Simulation summary

[r²SCAN] Al8Ge (aluminum germanide) (space group No. 139), (110) surface, terminated by a half-occupied layer of Al2Ge over 3 Al: surface energy = 0.94 J/m2
[r2SCAN with HSE06 band edges] Sc2SeS2 (space group No. 71), F_Se defect, in the growth limit that most favours this defect: formation energy with Fermi level in mid gap = 0.68 eV
[r2SCAN+rVV10] InGeTe3(10-14) slab (space group No. 148), terminated by Te over InTe and Ge: outer atoms move out from slab middle (Te) = -0.08 Å
[r2SCAN with HSE06 band edges] delafossite silver gallium oxide (space group No. 166), Ag_Ga defect: unpaired electrons (charge +2) = 0.00, unpaired electrons (charge +1) = 1, unpaired electrons (charge 0) = 2, unpaired electrons (charge -1) = 1
[HSE06] Tb3WO6(BO3) (space group P63), B vacancy (remark: 4f levels left out): transition level above valence band (+3/+2) = 0.66 eV, transition level below conduction band (+3/+2) = 4.20 eV, transition level above valence band (+2/+1) = 1.18 eV, transition level below conduction band (+2/+1) = 3.68 eV, transition level above valence band (+1/-1) = 2.47 eV, transition level below conduction band (+1/-1) = 2.39 eV
[r2SCAN with HSE06 band edges] CaIn2P2 (calcium indium phosphide) (space group No. 194), Si_P defect: transition level above valence band (0/-1) = 0.01 eV, transition level below conduction band (0/-1) = 1.11 eV
[r2SCAN+rVV10] intermetallic BaSrAu (space group No. 107): layer thickness between outermost nuclei = 3.68 Å, layer strain when freed = -1.0 %, layer spacing in the crystal = 7.31 Å, shortest contact between layers = 4.58 Å
[r2SCAN+rVV10] BaIn2Se4 (barium indium selenide) (space group No. 70), (001) surface, terminated by a half-occupied layer of Ba over Se, In2Se2, Se, Ba and Se: mean surface energy = 0.53 J/m², filled surface states above valence top = 0.45 eV, mean tensile surface stress averaged over directions = -0.1 N/m
[HSE06] corundum (aluminum oxide), Ca_Al–Ga_Al: net spin moment (charge +1) = 2 μB, net spin moment (charge 0) = 1 μB, net spin moment (charge -1) = 0 μB
[HSE06] rutile SnO2 (space group P42/mnm), N on O's site next to Nb on Sn's site: net spin moment (charge +1) = 1 μB, net spin moment (charge 0) = 0 μB
[HSE06] BaSi0.5Ge0.5O3 (space group P212121), random alloy: calculated band gap with spin-orbit coupling = 5.76 eV, calculated least direct gap = 5.92 eV, calculated gap bowing = 0.72 eV
[r2SCAN+U] CaFe0.75Mg0.25Si2O6 (space group No. 15), disordered solid solution: mixing energy = 0.3 meV/atom, interaction parameter = 0.016 eV per shared site, density = 3.55 g/cm³, volume above Vegard's law = 0.0 %
[r2SCAN+rVV10] CrTeSe (space group C2/m): exfoliation energy = 21.8 meV/Å², exfoliation energy = 82 meV/atom, exfoliation energy from a better stacking = 25.8 meV/Å², layer states at Fermi level = 0.51 per eV per atom, layer work function = 5.66 eV
[r2SCAN+U] BaAg2MnV2O8(10-10) slab (space group No. 147), terminated by O (out of AgVO2) over AgVO (out of AgVO2) and O, from the bulk band edges: ionization potential = 6.33 eV
[r²SCAN] intermetallic BaMg2Pt(001) slab (space group No. 63), terminated by Mg over BaPt: surface energy = 0.68 J/m2
[r2SCAN with HSE06 band edges] cubic boron phosphide, B_i defect: unpaired electrons (charge +2) = 1, unpaired electrons (charge +1) = 0.00, unpaired electrons (charge 0) = 1, unpaired electrons (charge -1) = 0.00
[r²SCAN] MgZr3N4 (space group I4/mmm), (100) surface, ending in MgZr3N4 over MgZr3N4: work function = 2.06 eV
[HSE06] monoclinic zirconium dioxide (space group No. 14), Ge_Zr–Y_Zr (remark: the host may rearrange around Ge_Zr–Y_Zr(+1); shallow levels aren't counted): highest stable charge = 1 e
[r2SCAN+rVV10 with HSE06 band edges] SnS₂ (stannic sulfide) (space group R3̄m, #166), substitutional Sm on the Sn site, site 6c at 0 0 0.44, in the growth that favours it most (remark: further charges may be stable): formation energy with Fermi level in mid gap = 1.95 eV
[r2SCAN with HSE06 band edges] lithium oxide (space group No. 62), V_Li defect, direct coordinates 0.01 0.25 0.16, Wyckoff symbol 4c (remark: further charges may be stable): zero phonon line (electron capture at charge 0) = 6.16 eV, relaxation energy (electron capture at charge 0) = 1.48 eV, mean phonon energy (electron capture at charge 0) = 70 meV, lower bound on the Huang Rhys factor (electron capture at charge 0) = 21.2, classical barrier to nonradiative capture (electron capture at charge 0) = 3.69 eV, emission peak if radiative (electron capture at charge 0) = 4.68 eV
[r2SCAN with HSE06 band edges] strontium disulfide (space group No. 140), Se_S defect: emission width at 300 K (hole capture at charge -1) = 0.58 eV
[r2SCAN with HSE06 band edges] BaB2Se6 (space group No. 64), V_Se defect, Wyckoff site 16g, x = 0.21, y = 0.19, z = 0.59 (remark: further charges may be stable): transition level above valence band (+1/0) = 0.29 eV, transition level below conduction band (+1/0) = 2.42 eV
[r2SCAN with HSE06 band edges] MgSO4 (space group Cmcm), Li on Mg's site (remark: further charges may be stable): unpaired electrons (charge 0) = 1, unpaired electrons (charge -1) = 0.00
[r²SCAN] strontium dialuminate (space group No. 15), neutral V_O defect, 8f position, fractional coordinates 0.12, 0.26, 0.67, oxygen-rich environment: unrelaxed formation energy = 6.82 eV, change of net moment = 0.0 μB
[r2SCAN with HSE06 band edges] ordered Sr0.75Ca0.25O (space group No. 65), V_O defect, Wyckoff 4i, x = 0, y = 0.26, z = 0, growth conditions giving the defect its lowest formation energy (remark: further charges may be stable): formation energy with Fermi level in mid gap = -0.49 eV
[r²SCAN] Nb5Pd4P4 (niobium palladium phosphide) (space group No. 87): nearest neighbours (Pd–P) = 2.36 Å, nearest neighbours (Nb–P) = 2.58 Å
[r2SCAN+rVV10] Ga2SiTe (space group I-42d), (001) surface, ending in half a plane of Ga over SiTe: surface energy = 1.04 J/m2
[HSE06] BaSn2O3 (barium tin oxide) (space group No. 15), (010) surface, terminated by 2 Sn over 2 O, from the bulk band edges: ionization potential = 3.92 eV
[HSE06] HfSiO4 (space group I41/amd), Al on Si's site next to F on O's site (remark: shallow levels aren't counted): highest stable charge = 1 e
[r²SCAN] HoAgSn (space group P63mc), (10-10) surface, ending in AgSn over 2 Ho: outer atoms move out from slab middle (Ag) = -0.03 Å, outer atoms move out from slab middle (Sn) = 0.06 Å
[r²SCAN] anatase (titanium dioxide), V_Ti–H_i (remark: the host may rearrange around v_Ti–H_i(+1); the host may rearrange around v_Ti(0)): binding energy (positive if they attract) (v_Ti(0) + H_i(+1) → v_Ti–H_i(+1)) = 0.81 eV
[r²SCAN] delta-U2Ti(10-10) slab, terminated by U over Ti: surface energy = 2.57 J/m2